First-principles data

At the r²SCAN level, Mg at the fcc Cu Σ19(331)[11̄0] symmetric tilt grain boundary (substituting for Cu on the boundary plane, one solute atom per 1.11 nm²) (remark: this method missed its lab check) shows a segregation energy from a substitutional site in bulk Cu (negative if bound) of -0.34 eV.